Calculations on a Pb atom occupying a Sb lattice site (Pb_Sb) in half-Heusler PtSbY (substituted fraction x = 1/8) with r²SCAN (remark: doubtful: it includes the strain energy of another functional's geometry) yield a substitution energy of 1.06 eV.
With GGA-PBE, we obtain for a neutral Ni monovacancy (V_Ni) in tetragonal LaNi₂P₂ (I4/mmm) (calculated in a cell of 25 atoms) a mean outward shift of the defect site's first shell of neighbours of 0.019 Å and a largest shift of a host atom of 0.073 Å.
Calculations on monoclinic ordered Hf₀.₅Zr₀.₅SSe (P2/m) with PBE+D3(BJ) yield a computed smallest direct gap of 0.583 eV.
With GGA-PBE, we obtain for the (010) surface of orthorhombic IrO₄W (Cmmm) (film thickness 13.4 Å) (remark: doubtful: it includes the strain energy of another functional's geometry) a surface energy of 0.85 J/m².
With GGA-PBEsol, we obtain for the (010) surface of monoclinic AuLiTe₄ (P2/c) (film thickness 4.4 Å) an electron affinity of 4.15 eV.
With SevenNet-0+D3(BJ) (machine-learned potential), we obtain for NaLi5CdCl8 (Immm) an energy of formation of -1.84 eV per atom.
Calculations on neutral Nb on the vanadium site (Nb_V) in trigonal N₃NbTaV (P3m1) (calculated in a cell of 24 atoms) with DFT-LDA yield a density of states within about 0.4 eV of the Fermi level of 0.144 states/eV per atom.
With GGA-PBE, we obtain for Sn substituting for Ga in GaAlPSb (I212121) (1 in 8) a lattice constant a of 5.911 Å, a lattice constant b of 5.906 Å, a lattice constant c of 11.75 Å, a mean distance from the doped site to its 4 nearest neighbours of 2.729 Å and a change in volume per atom of 1.883 %.
Calculations on H substituting for N (next to 3 Hf and 3 Zr) in HfZr2CN2 (P3m1) (1 in 8) with AM05 yield a density of states within about 0.4 eV of the Fermi level of 0.290 states/eV per atom.
With PET-MAD-S 1.6 (machine-learned potential), we obtain for rhombohedral MoN₃W₂ (R32) a shear modulus (Hill average) of 128.2 GPa, a Young's modulus (Hill average) of 339.9 GPa, an elastic constant C11 of 507.0 GPa, an elastic constant C12 of 199.5 GPa, an elastic constant C13 of 227.9 GPa and an elastic constant C33 of 603.3 GPa.
With PBE0, we obtain for a neutral Si-on-Sn antisite (site 2 of 2) in Sn2GeSiO8 (Cmm2) (24-atom cell) a computed widest gap near the Fermi level of 3.523 eV and a computed gap between filled and empty levels of 3.523 eV.
With r²SCAN, we obtain for the (010) surface of orthorhombic AlO₄Ta (Pbcn) (film thickness 16.9 Å) a computed smallest direct gap of 3.828 eV.
Calculations on a C atom occupying a N lattice site (C_N) (site 4 of 8) in monoclinic ordered Ga₀.₃₇₅Al₀.₆₂₅N (Cm) (12.5% C substitution) with DFT-LDA yield a lattice constant a of 21.22 Å, a lattice constant b of 3.094 Å, a lattice constant c of 5.449 Å, a mean distance from the doped site to its 4 nearest neighbours of 1.972 Å and a change in volume per atom of 2.025 %.
With GGA-PBEsol, we obtain for La2Mg5Cd3 (C222) a density of 4.812 g/cm³, a mean distance to the nearest neighbour of 2.949 Å, a lattice constant a of 6.236 Å, a lattice constant b of 12.94 Å, a lattice constant c of 6.301 Å and a mean distance from Cd to its 5 nearest neighbours of 2.901 Å.
Calculations on a 2D slab of rhombohedral SSeW (R3m) (1-layer-thick film) with DFT-LDA (remark: doubtful) yield an electron affinity of 4.25 eV.
With r²SCAN, we obtain for the (110) surface of orthorhombic H₂Yb (Pnma) (film thickness 4.4 Å) (remark: 4f levels left out) a computed band gap of 3.45 eV.
With GGA-PBE, we obtain for the (010) surface of orthorhombic Ge₂NbTi (Cmmm) (film thickness 9.5 Å) a surface energy of 1.03 J/m².
With SevenNet-l3i5 (machine-learned potential), we obtain for neutral Zn on the Ge site (Zn_Ge) in tetragonal GeRu₂Zn (P4/mmm) (32-atom supercell, elemental reference states) a defect formation energy of 0.54 eV.
Calculations on LaScTa2O8 (I-4) with r²SCAN yield a lattice constant a of 5.223 Å, a lattice constant c of 11.00 Å, a density of 7.452 g/cm³, a mean distance to the nearest neighbour of 1.962 Å and a mean distance from Ta to its 4 nearest neighbours of 1.884 Å.
Calculations on triclinic CSi₇Sn₂ (P1) with GGA-PBEsol yield a lattice constant a of 3.790 Å, a lattice constant b of 5.434 Å and a lattice constant c of 10.20 Å.
With GGA-PBE, we obtain for a neutral H interstitial (Hᵢ) in tetragonal ordered Hf₀.₅Zr₀.₅Ge₀.₅Sn₀.₅O₄ (I-4) (24-atom supercell, elemental reference states) (remark: doubtful: it includes the strain energy of another functional's geometry) a defect formation energy of 2.96 eV.
Calculations on a neutral Rb monovacancy (V_Rb) (8-fold site) in tetragonal NbO₈Rb₃ (I-42m) (calculated in a cell of 24 atoms) with revTPSS yield a computed widest gap near the Fermi level of 2.705 eV and a computed gap between filled and empty levels of 0.000 eV.
Calculations on a neutral O monovacancy (V_O) in anatase HfO₂ (I4₁/amd) (calculated in a cell of 30 atoms) with GGA-PBE yield a computed widest gap near the Fermi level of 2.925 eV and a computed gap between filled and empty levels of 1.468 eV. When undoped HfO2 (monoclinic, P21/c) is measured, the band gap is 5.7 eV.
Calculations on Y2GeSiO7 (Cm) with optB86b-vdW yield a computed band gap of 4.36 eV.